Simulation summary

Crystal; Symmetry; Method; Remark; Dissociation barrier of adsorbed H₂ (MLIP, on MLIP-relaxed structures) [eV]; E_TS for H₂ dissociation (relaxed and evaluated with an ML potential) [eV]; Dissociative adsorption energy of H₂ with fragments on neighboring sites, relaxed and evaluated with a machine-learned potential [eV]
orthorhombic Rh₂Sb(100); Pnma, No. 62; PET-MAD, on structures that it relaxed and DFT didn't; on (100), nearest to Rh; 0.10; -0.67; -0.67